Crystal & Space group & System & Method & Volume per atom [Å3/atom] \\
\hline
NO2F & Aea2 & - & r2SCAN+rVV10 & 15.2 \\
Fe2TiSi & Fm-3m & - & DFT (r2SCAN) & 11.2 \\
Mg6(NO3)(OH)7F4 & P21 & - & r2SCAN+rVV10 & 9.5 \\
GeTe2Se2S6O18F6 & P-1 & - & HSE06+D3 & 16.6 \\
In2Pb2Bi2Te & R-3m & - & DFT (r2SCAN) & 33.0 \\
SbNOF6 & P1 & - & r2SCAN+rVV10 & 13.1 \\
Na2SrCoO4 & I-42m & - & r2SCAN+U & 13.7 \\
NiGe2O5 & R3 & - & r2SCAN+U & 11.8 \\
NaBaMgGaS4 & I-4 & - & DFT (r2SCAN) & 24.1 \\
HgIn2Te3Se & P212121 & spin-paired calculation & r2SCAN+rVV10 & 33.6 \\
Sr2SiB2O7 & P-421m & - & DFT (r2SCAN) & 11.1 \\
Rb2GeBr6 & Fm-3m & - & r2SCAN+rVV10 & 31.1 \\